Simulation summary

| Compound | Space group | Functional | Calculated band gap E_g [eV] |
|---|---|---|---|
| Mn2ZrWO8 | Cmmm | r²SCAN+U | 1.31 |
| Li4RhH5 | I4/mmm | HSE06 | 0.00 |